cubic Mo (molybdenum) (space group Im-3m), Nb substituting for Mo at a ⟨100⟩ edge dislocation, Burgers vector b = ⟨100⟩, ξ = ⟨011⟩, glide on (011), linear defect density of 1 per 8.9 Å by RPBE on PBEsol geometries (remark: the same calculation in r2SCAN missed its lab check in other metals) → defect–dislocation interaction energy, with attraction counted as positive 0.24 eV
hexagonal SiC (silicon carbide) (space group P63mc), substitutional Cu on the Si site at a pure-edge threading dislocation (b = a), 4H crystal, dislocation running along [0001], b = 1/3⟨11-20⟩, plane of glide (1-100), energetically preferred core of those found, line coverage of one defect per 10.1 Å by r²SCAN (remark: this method missed its lab check in Si; may not be converged with the cell's size; a better reconstructed core would probably bind less) → defect–dislocation binding energy at EF = EV + 0.69 eV, positive for attraction 2.82 eV, defect–dislocation binding energy at EF = EV + 1.38 eV, positive for attraction 2.93 eV
GaAs (space group F-43m), Ti on Ga's site at the As core of the Lomer edge dislocation, Burgers vector 1/2⟨110⟩, line along ⟨110⟩, glide plane (001), core structure: 5/7 ring, one defect per 16.0 Å of line by r²SCAN (remark: this method missed its lab check in Si; may be much too strong, as the cell's other dislocations add to the shear; the crystal between the cell's cores is strongly sheared) → defect–dislocation interaction energy at defect charge q = 0, with attraction counted as positive 0.48 eV
cubic Al (aluminum) (space group Fm-3m), substitutional Mo on the Al site at the 1/2⟨110⟩ 60° dislocation, 1/2⟨110⟩(111) slip system, dislocation line along ⟨110⟩, one defect every 8.5 Å along the dislocation by RPBE on PBEsol geometries (remark: the same calculation in r2SCAN missed its lab check; only the best place tried, as it's hardly bound or is repelled) → defect–dislocation interaction energy, with attraction counted as positive 0.00 eV
cubic InP (indium(III) phosphide) (space group F-43m), P-site Si at the P core of the 90° Lomer dislocation, Burgers vector 1/2⟨110⟩, line along ⟨110⟩, glide plane (001), core structure: 5/7 ring, one defect per 16.7 Å of line by HSE06 on r2SCAN geometries (remark: the same calculation in r2SCAN missed its lab check in Si; includes the potential of a charged line, which depends on the cell; the crystal between the cell's cores is strongly sheared) → defect–dislocation interaction energy at defect charge q = -1, with attraction counted as positive 0.89 eV
cubic Si (silicon) (space group Fd-3m), perfect 60° dislocation with an interstitial Au at its core,, Burgers vector 1/2⟨110⟩, line along ⟨110⟩, glide plane (111), core structure: glide set, with a 5/7 ring and its core atoms paired along the line, one defect per 15.4 Å of line by HSE06 on r2SCAN geometries (remark: the same calculation in r2SCAN missed its lab check) → defect–dislocation binding energy at EF = EV + 0.23 eV, positive for attraction 1.88 eV, defect–dislocation binding energy at EF = EV + 0.73 eV, positive for attraction 2.14 eV
GaP (space group F-43m), Si on Ga's site at the P core of the 30° Shockley partial, Burgers vector 1/6⟨112⟩, line along ⟨110⟩, glide plane (111), core structure: glide set, with its core atoms paired along the line, one defect per 15.4 Å of line by HSE06 on r2SCAN geometries (remark: the same calculation in r2SCAN missed its lab check in Si; the core shifts or is rebuilt, so it depends on the defects' spacing; includes the potential of a charged line, which depends on the cell) → defect–dislocation binding energy at EF = EV + 0.36 eV, positive for attraction 0.09 eV, defect–dislocation binding energy at EF = EV + 1.34 eV, positive for attraction 0.71 eV
cubic AlAs (aluminum arsenide) (space group F-43m), Cu_Al at the As core of the 90° Shockley partial dislocation, Burgers vector 1/6⟨112⟩, line along ⟨110⟩, glide plane (111), core structure: glide set, with the double-period reconstruction, one defect per 16.1 Å of line by dielectric-dependent r2SCAN hybrid on r2SCAN geometries (remark: the same calculation in r2SCAN missed its lab check in Si; includes the potential of a charged line, which depends on the cell) → defect–dislocation binding energy at midgap EF, q = -2 at the core and q = -1 in the bulk, positive for attraction 1.39 eV
GaN (space group P63mc), Ca on Ga's site at the perfect basal screw dislocation, Burgers vector 1/3⟨11-20⟩, line along ⟨11-20⟩, core structure: shuffle set, in the middle of a six-membered ring, one defect per 12.7 Å of line by dielectric-dependent r2SCAN hybrid on r2SCAN geometries (remark: the same calculation in r2SCAN missed its lab check in Si) → defect–dislocation interaction energy at defect charge q = -1, with attraction counted as positive 1.84 eV
cubic CdTe (cadmium telluride) (space group F-43m), interstitial Na atom at the Te-core interstitial Frank partial, b = 1/3⟨111⟩, ξ = ⟨110⟩, SF plane (111), best core geometry from the search, supercell length 18.5 Å per defect along the line by r²SCAN (remark: this method missed its lab check in Si; the clean core has a lower form, which was corrected for; includes the potential of a charged line, which depends on the cell) → defect–dislocation interaction energy at defect charge q = +1, with attraction counted as positive 0.88 eV
Ta (space group Im-3m), In on Ta's site at the 1/2⟨111⟩ screw dislocation, Burgers vector 1/2⟨111⟩, line along ⟨111⟩, one defect per 8.5 Å of line by r2SCAN on PBEsol geometries (remark: this method missed its lab check) → defect–dislocation interaction energy, with attraction counted as positive 0.04 eV
cubic GaSb (gallium antimonide) (space group F-43m), Sb-site Ge in the core of the 30° Sb-core Shockley partial, Burgers vector 1/6⟨112⟩, line along ⟨110⟩, glide plane (111), core structure: glide set, with its core atoms paired along the line, one defect per 17.3 Å of line by HSE06 on r2SCAN geometries (remark: the same calculation in r2SCAN missed its lab check in Si; includes the potential of a charged line, which depends on the cell; an electronic state is unsure) → defect–dislocation interaction energy at defect charge q = -1, with attraction counted as positive 0.29 eV
cubic BP (boron phosphide) (space group F-43m), B-site In in the core of the 30° B-core Shockley partial, Burgers vector 1/6⟨112⟩, line along ⟨110⟩, glide plane (111), core structure: glide set, with its core atoms paired along the line, one defect per 12.8 Å of line by r²SCAN (remark: this method missed its lab check in Si) → defect–dislocation interaction energy at defect charge q = 0, with attraction counted as positive 1.27 eV
cubic ZnTe (zinc telluride) (space group F-43m), S_Te at the perfect screw dislocation, Burgers vector 1/2⟨110⟩, line along ⟨110⟩, lowest-energy core found, one defect per 17.3 Å of dislocation line by dielectric-dependent r2SCAN hybrid on r2SCAN geometries (remark: the same calculation in r2SCAN missed its lab check in Si) → defect–dislocation interaction energy at defect charge q = 0, with attraction counted as positive 0.29 eV
cubic W (tungsten) (space group Im-3m), Ta substituting for W at a ⟨100⟩ edge dislocation, Burgers vector b = ⟨100⟩, ξ = ⟨011⟩, glide on (011), linear defect density of 1 per 8.9 Å by GGA-PBEsol (remark: the same calculation in r2SCAN missed its lab check) → defect–dislocation interaction energy, with attraction counted as positive 0.31 eV
cubic C (carbon) (space group Fd-3m), nitrogen interstitial at the 30° Shockley partial, Burgers vector 1/6⟨112⟩, line along ⟨110⟩, glide plane (111), core structure: glide set, with its core atoms paired along the line, one defect per 10.1 Å of line by r²SCAN (remark: this method missed its lab check in Si) → defect–dislocation interaction energy at defect charge q = 0, with attraction counted as positive 4.34 eV, defect–dislocation interaction energy at defect charge q = +1, with attraction counted as positive 4.85 eV, defect–dislocation interaction energy at defect charge q = -1, with attraction counted as positive 5.24 eV